{"compound": "H-covered Si(001)-2×1 with rebonded SB steps", "system": "reaction Si3H8(g) + H* → SiH3* + Si2H6(g) (exchange with a surface group; the molecule's Si atom gives one of its own H atoms to the leaving group, and takes the surface's) at a surface Si atom that is rebonded to a step, 4.73 nm² cell", "method": "ωB97M-V//r2SCAN+rVV10", "remark": "not checked against measurements", "adsorption energy of the reactant before it reacts (negative values mean binding) [eV]": -0.62, "energy of reaction between isolated reactants and isolated products [eV]": -0.26, "reaction energy ΔE, separated reactants → adsorbed products (before desorption) [eV]": -0.68, "ΔE_des of the gaseous product [eV]": 0.42}
{"compound": "(0001) face of alpha-quartz SiO₂ bearing 9.7 geminal silanols per square nanometer", "system": "etch step (*O)SiF3 + MeOH(g) → *OH + SiF3(OCH3)(g) (MeOH breaking the last Si-O back bond; once the site has reacted with 1 HF), supercell cross-section 1.44 nm²", "method": "HSE06-D3(BJ)//r2SCAN+rVV10 with a ωB97M-V cluster correction", "remark": "not checked against measurements", "ΔE_ads prior to reaction (< 0 when bound) [eV]": -0.66, "E(separated products) − E(separated reactants) [eV]": 0.34, "energy of the adsorbed products relative to the separated reactants [eV]": -0.01}